First-principles data

Formula & Symmetry & Case & Functional & Smallest-magnitude principal value of the ¹⁴N hyperfine tensor [MHz] & ¹⁴N HFC principal value A$_{ii}$ (second largest in magnitude) [MHz] & Principal ¹⁴N hyperfine coupling constant of largest magnitude [MHz] & Part of the ¹⁴N hyperfine constant a$_{iso}$ due to core-electron spin polarization [MHz] \\
\hline
wurtzite AlN & P6$_3$mc & calcium dopant on an aluminum site complexed with a sulfur dopant on a nitrogen site, charge +1, spin 1/2, about Cs symmetry, nucleus: N with 3 Al at 1.89 to 1.97 Å and 1 Ca at 2.18 Å, with the most spin & hybrid DFT (HSE06) & -10.5 & -10.6 & 95.6 & -35.3 \\
β-Si$_3$N$_4$ & P6$_3$/m & rhodium dopant on a silicon site, charge -2, spin 3/2, about Cs symmetry, nucleus: N with 3 Si at 1.71 to 1.74 Å, 4.53 Å from the atom with the most spin & hybrid DFT (HSE06) & 1.02 & 1.03 & 1.70 & -0.16 \\